Computed values

r2SCAN on r2SCAN+rVV10 geometries gives a surface Ru atom (bonded to 9 Ru, and to O of the adsorbate; level with the adsorbate-free surface's top heavy atom) beside intact adsorbed MeCHO on pristine Ru(0001) (θ = 0.99 nm⁻²) (remark: at best metastable, as a reacted form is lower) a ground-state QTAIM charge of Ru of 0.15 e and a Ru Bader charge (core-hole state, incl. hole charge) of -0.14 e.